Computed values

Experiment gives unstrained TiO2 (anatase, I41/amd) a smallest direct gap of 3.5 eV. When orthorhombic titanium dioxide (TiO2) [Pca2_1, no. 29] (same cell size and shape as HfO2) is calculated with DFT (PBEsol), the calculated smallest direct gap is 2.056 eV. We ran HSE06@PBE on Na2Mg2CS [P4mm] (-1.5% biaxial strain in the (001) plane) and found that its calculated smallest direct gap is 1.692 eV. We ran DFT-LDA on ZrHf2SSe5 [P3m1] (+1% uniaxial strain along [0001], other dimensions held) and found that its calculated smallest direct gap is 1.073 eV. We ran HSE06@PBE on In2AlN3 [Cmc21] (+0.75% biaxial strain in the (100) plane) and found that its calculated smallest direct gap is 1.639 eV. We ran HSE06@PBE on Mg3Zn2Cd3Se8 [Pm] (on the lattice of Mg3Zn2Cd3S8) and found that its calculated smallest direct gap is 1.968 eV. When tetragonal LiBGeO4 [I-4, no. 82] (under biaxial strain of +2.4% in the (001) plane) is calculated with DFT (PBEsol), the calculated smallest direct gap is 4.828 eV. When rhombohedral Sr2HgB2O6 [R-3m, no. 166] is calculated with WC, the calculated smallest direct gap is 1.445 eV. When tetragonal CdSnO2 [P4mm, no. 99] (external pressure of 1 GPa) is calculated with GLLB-SC, the calculated smallest direct gap is 1.724 eV.